DFT results

At the DFT-r2SCAN level, AlNNa₃O₉P₃ in P2₁3 shows a DOS effective mass md* of the conduction band of 0.51 m_e, a NC (300 K) of 9.2e+18 cm^-3, an energy separation between the two lowest conduction bands of 1.67 eV, a hole effective mass mh* of 25 m_e, a DOS effective mass m*_DOS (holes) of 21 m_e and an effective DOS Nv (T = 300 K) of 2.4e+21 cm^-3. At the r²SCAN+rVV10 level, C2H10As2N2O4 in C2/c shows a DOS effective mass md* of the conduction band of 2.1 m_e, a NC (300 K) of 7.4e+19 cm^-3, an energy separation between the two lowest conduction bands of 0.40 eV, a hole effective mass mh* of 2.3 m_e, a DOS effective mass m*_DOS (holes) of 2.7 m_e and an effective DOS Nv (T = 300 K) of 1.1e+20 cm^-3.